Computed values

Formula; Case; Method; Remark; Result
In2O3 (amorphous); "In atom (bonded to 5 O; to 4 O without the defect; 2.80 Å from the defect) at interstitial H (charge -1; as a hydroxyl; nearest metals In at 2.5 Å, In at 2.6 Å, In at 2.8 Å, In at 2.9 Å and In at 3.3 Å)"; DFT-r2SCAN; "not checked against measurements; a learned potential made the glass; it may ionize in a larger cell; metals trap two of the electrons, and in HSE06 such forms are almost never as stable as charge +1; without the cell's charged background, about 0.2 eV higher per unit of positive charge; with the core hole its sign may differ"; "initial-state In 1s core-level binding energy shift relative to the In average in the defect-free film -0.01 eV; initial-state In 1s core-level binding energy shift relative to the same atom in the defect-free structure -0.52 eV"
amorphous In-Zn oxide (In:Zn = 5:1); "In atom (bonded to 6 O; 2.83 Å from the defect) at interstitial H (charge -1; as a hydroxyl; nearest metals In at 2.6 Å, In at 2.8 Å, In at 2.8 Å, In at 2.8 Å and In at 2.8 Å)"; DFT-r2SCAN; "not checked against measurements; a learned potential made the glass; it may ionize in a larger cell; metals trap two of the electrons, and in HSE06 such forms are almost never as stable as charge +1; includes a lasting rearrangement of the glass; without the cell's charged background, about 0.2 eV higher per unit of positive charge; with the core hole its sign may differ"; "initial-state In 1s core-level binding energy shift relative to the In average in the defect-free film 0.05 eV; initial-state In 1s core-level binding energy shift relative to the same atom in the defect-free structure 0.32 eV"
amorphous In-Ga-Zn-O (In:Ga:Zn = 2:3:1); "In atom (neighbours O at 2.04, 2.13, 2.18, 2.20, 2.33 and 2.63 Å; nearest metal Ga at 3.21 Å), defect-free, quenched sample 4"; DFT-r2SCAN; "not checked against measurements; a learned potential made the glass"; initial-state In 1s core-level binding energy shift relative to the In average in the defect-free film 0.11 eV
amorphous In-Ga-Zn-O (In:Ga:Zn = 3:2:1); "In atom (with a share of the trapped electrons; neighbours O at 2.13, 2.20, 2.23, 2.23 and 2.42 Å; nearest metal Ga at 3.07 Å; 1.98 Å from the defect) at an O vacancy (charge 0; the missing O was bonded to 3 In and 1 Ga; nearest metals Ga at 1.6 Å, In at 2.0 Å, In at 2.6 Å, In at 2.6 Å and In at 3.6 Å)"; DFT-r2SCAN; "not checked against measurements; a learned potential made the glass; with the core hole its sign may differ"; "initial-state In 1s core-level binding energy shift relative to the In average in the defect-free film 0.27 eV; initial-state In 1s core-level binding energy shift relative to the same atom in the defect-free structure 0.30 eV"
non-crystalline In-Zn oxide of metal composition In:Zn = 2:1; "In atom (bonded to 5 O and 1 H; to 6 O without the defect; 1.85 Å from the defect) at an O vacancy with one H 4.4 Å away (charge -1; as H on metal; the missing O was bonded to 2 In and 2 Zn; the metals nearest to the vacant site are In at 1.8 Å, In at 2.0 Å, Zn at 2.2 Å, Zn at 3.2 Å and In at 3.5 Å)"; DFT-r2SCAN; "not checked against measurements; a learned potential made the glass; the structure isn't a minimum in HSE06; it may ionize in a larger cell; metals trap two of the electrons, and in HSE06 such forms are almost never as stable as charge +1; without the cell's charged background, about 0.2 eV higher per unit of positive charge; with the core hole its sign may differ"; "initial-state In 1s core-level binding energy shift relative to the In average in the defect-free film -0.10 eV; initial-state In 1s core-level binding energy shift relative to the same atom in the defect-free structure 0.07 eV"
amorphous In-Ga-Zn-O (In:Ga:Zn = 4:1:1); "In atom (neighbours O at 2.03, 2.08, 2.09 and 2.10 Å; nearest metal In at 3.13 Å; 2.41 Å from the defect) at an O vacancy (charge +2; the missing O was bonded to 4 In; nearest metals In at 2.2 Å, In at 2.4 Å, In at 2.5 Å, In at 2.7 Å and In at 3.6 Å)"; DFT-r2SCAN; "not checked against measurements; a learned potential made the glass; without the cell's charged background, about 0.2 eV higher per unit of positive charge; with the core hole its sign may differ"; "initial-state In 1s core-level binding energy shift relative to the In average in the defect-free film 0.81 eV; initial-state In 1s core-level binding energy shift relative to the same atom in the defect-free structure 0.60 eV"
amorphous In-Ga-Zn oxide (In:Ga:Zn = 3:1:1); "In atom (bonded to 5 O; to 6 O without the defect; 3.96 Å from the defect) at interstitial H (charge -1; as a hydroxyl; nearest metals Ga at 2.6 Å, Ga at 2.7 Å, In at 2.7 Å, In at 2.8 Å and In at 3.2 Å)"; DFT-r2SCAN; "not checked against measurements; a learned potential made the glass; metals trap two of the electrons, and in HSE06 such forms are almost never as stable as charge +1; without the cell's charged background, about 0.2 eV higher per unit of positive charge; with the core hole its sign may differ"; "initial-state In 1s core-level binding energy shift relative to the In average in the defect-free film 0.19 eV; initial-state In 1s core-level binding energy shift relative to the same atom in the defect-free structure 0.42 eV"